{"compound": "Zn2GaPN4", "space_group": "I-4", "method": "r2SCAN", "n(Zn 3d) per atom summed over filled states": 10, "barycentre of the filled part of the Zn 3d band referenced to the valence band edge Ev [eV]": -5.44, "n(Ga 4s) per atom summed over filled states": 0.7, "barycentre of the filled part of the Ga 4s band referenced to the valence band edge Ev [eV]": -8.31, "n(Ga 4p) per atom summed over filled states": 1.1, "barycentre of the filled part of the Ga 4p band referenced to the valence band edge Ev [eV]": -4.63}
{"compound": "Bi6O5F8", "space_group": "P1", "method": "r2SCAN", "n(Bi 6s) per atom summed over filled states": 1.8, "barycentre of the filled part of the Bi 6s band referenced to the valence band edge Ev [eV]": -7.82, "n(Bi 6p) per atom summed over filled states": 1.2, "barycentre of the filled part of the Bi 6p band referenced to the valence band edge Ev [eV]": -3.70, "n(O 2p) per atom summed over filled states": 5.0, "barycentre of the filled part of the O 2p band referenced to the valence band edge Ev [eV]": -2.08}
{"compound": "YbMnSb2", "space_group": "P4/nmm, no. 129", "method": "r2SCAN", "n(Yb 5d) per atom summed over filled states": 1.9, "n(Yb 4f) per atom summed over filled states": 13.8, "mean energy of the filled ytterbium 4f states measured from the Fermi level [eV]": -0.21, "n(Mn 3d) per atom summed over filled states": 5.5, "mean energy of the filled manganese 3d states measured from the Fermi level [eV]": -3.69, "n(Sb 5s) per atom summed over filled states": 1.5}
{"compound": "Mg8Ag", "space_group": "I4/mmm, no. 139", "method": "r2SCAN", "n(Ag 4d) per atom summed over filled states": 9.9, "mean energy of the filled silver 4d states measured from the Fermi level [eV]": -5.28}
{"compound": "ErRuGe", "space_group": "Pnma, no. 62", "method": "r2SCAN", "n(Er 5d) per atom summed over filled states": 2.1, "mean energy of the filled erbium 5d states measured from the Fermi level [eV]": -2.39, "n(Ru 4d) per atom summed over filled states": 7.5, "mean energy of the filled ruthenium 4d states measured from the Fermi level [eV]": -2.06, "n(Ge 4s) per atom summed over filled states": 1.3, "mean energy of the filled germanium 4s states measured from the Fermi level [eV]": -9.13}
{"compound": "Ti2NbPt3", "space_group": "Imma, no. 74", "method": "r2SCAN", "n(Ti 3d) per atom summed over filled states": 2.8, "mean energy of the filled titanium 3d states measured from the Fermi level [eV]": -2.12, "n(Nb 4d) per atom summed over filled states": 4.3, "mean energy of the filled niobium 4d states measured from the Fermi level [eV]": -2.52, "n(Pt 5d) per atom summed over filled states": 8.8, "mean energy of the filled platinum 5d states measured from the Fermi level [eV]": -4.19}
{"compound": "Zn2InAl2", "space_group": "I4/mmm, no. 139", "method": "r2SCAN", "n(Al 3p) per atom summed over filled states": 2.5, "mean energy of the filled aluminum 3p states measured from the Fermi level [eV]": -3.87}
{"compound": "Y4C2O", "space_group": "Imma, no. 74", "method": "r2SCAN", "n(Y 4d) per atom summed over filled states": 1.8, "mean energy of the filled yttrium 4d states measured from the Fermi level [eV]": -2.31, "n(C 2p) per atom summed over filled states": 3.4, "mean energy of the filled carbon 2p states measured from the Fermi level [eV]": -1.63, "n(O 2p) per atom summed over filled states": 5.0, "mean energy of the filled oxygen 2p states measured from the Fermi level [eV]": -4.75}
{"compound": "CsAuPaTe3", "space_group": "Cmcm, no. 63", "method": "r²SCAN+rVV10", "n(Cs 5p) per atom summed over filled states": 6.0, "barycentre of the filled part of the Cs 5p band referenced to the valence band edge Ev [eV]": -9.22, "n(Au 5d) per atom summed over filled states": 9.7, "barycentre of the filled part of the Au 5d band referenced to the valence band edge Ev [eV]": -4.45, "n(Pa 6d) per atom summed over filled states": 2.6, "n(Pa 5f) per atom summed over filled states": 1.9}
{"compound": "Ba2AlSbS5", "space_group": "Pnma, no. 62", "method": "r²SCAN+rVV10", "n(S 3p) per atom summed over filled states": 5.0, "barycentre of the filled part of the S 3p band referenced to the valence band edge Ev [eV]": -1.75}
{"compound": "tetragonal niobium oxyphosphate", "method": "r2SCAN", "n(Nb 4d) per atom summed over filled states": 2.6, "barycentre of the filled part of the Nb 4d band referenced to the valence band edge Ev [eV]": -3.70, "n(P 3p) per atom summed over filled states": 1.0, "barycentre of the filled part of the P 3p band referenced to the valence band edge Ev [eV]": -5.40, "n(O 2p) per atom summed over filled states": 4.9, "barycentre of the filled part of the O 2p band referenced to the valence band edge Ev [eV]": -2.74}
{"compound": "Y3MgRu2", "space_group": "P4/mmm, no. 123", "method": "r2SCAN", "n(Y 4d) per atom summed over filled states": 2.1, "mean energy of the filled yttrium 4d states measured from the Fermi level [eV]": -1.78, "n(Ru 4d) per atom summed over filled states": 7.5, "mean energy of the filled ruthenium 4d states measured from the Fermi level [eV]": -1.67}
{"compound": "Rb2Hg2Te2Se", "space_group": "C2/m, no. 12", "method": "r²SCAN+rVV10", "n(Rb 4p) per atom summed over filled states": 6.0, "barycentre of the filled part of the Rb 4p band referenced to the valence band edge Ev [eV]": -10.93, "n(Hg 5d) per atom summed over filled states": 10, "barycentre of the filled part of the Hg 5d band referenced to the valence band edge Ev [eV]": -6.75, "n(Te 5s) per atom summed over filled states": 1.9, "barycentre of the filled part of the Te 5s band referenced to the valence band edge Ev [eV]": -10.74}
{"compound": "Tl2BeSnSe4", "space_group": "I-4, no. 82", "method": "r²SCAN+rVV10", "n(Se 4p) per atom summed over filled states": 4.5, "barycentre of the filled part of the Se 4p band referenced to the valence band edge Ev [eV]": -2.41}
{"compound": "HfPdSi", "space_group": "P-62m", "method": "r2SCAN", "n(Hf 5d) per atom summed over filled states": 3.1, "mean energy of the filled hafnium 5d states measured from the Fermi level [eV]": -2.73, "n(Pd 4d) per atom summed over filled states": 9.2, "mean energy of the filled palladium 4d states measured from the Fermi level [eV]": -4.00, "n(Si 3p) per atom summed over filled states": 3.1, "mean energy of the filled silicon 3p states measured from the Fermi level [eV]": -3.55}
{"compound": "RuAuSb6", "space_group": "C2/m", "method": "r²SCAN+rVV10", "n(Ru 4d) per atom summed over filled states": 7.6, "mean energy of the filled ruthenium 4d states measured from the Fermi level [eV]": -2.70, "n(Au 5d) per atom summed over filled states": 9.5, "mean energy of the filled gold 5d states measured from the Fermi level [eV]": -5.89, "n(Sb 5s) per atom summed over filled states": 1.7, "mean energy of the filled antimony 5s states measured from the Fermi level [eV]": -9.80}